Calculated properties

HgNa2S4Sn in Pc by GGA-PBE → volume per atom 28 Å³/atom
AuCuTb2Zn2 in Pmc2_1 by GGA-PBE (remark: 4f levels left out) → calculated Eg 0.0 eV
Li2CoO3 in C2/m, double counting: following, kelvin: 600 by PBEsol+DMFT at 600 K, paramagnetic → paramagnetic bandgap Eg calculated with DMFT 0.0 eV, maximum persistent local magnetic moment along one axis in the paramagnetic state (DMFT) 1.0 μ_B, largest DMFT instantaneous local moment m_inst along the spin quantisation axis 1.55 μ_B
AsBrCdO2 in P1 by HSE06+D3 → magnetic moment per atom 0.0 μ_B/atom
Mg2N2Zn in P2_1/m by r2SCANh → calculated Eg (direct) 2.04 eV, density 4.21 g/cm3
TiCo2Al5 in I4/mmm by r²SCAN → bulk modulus 140 GPa
As4FeOs in P2_12_12 by HSE → calculated Eg 1.1 eV
CuF4Sr in Cmc2_1 by HSE → calculated Eg (direct) 4.70 eV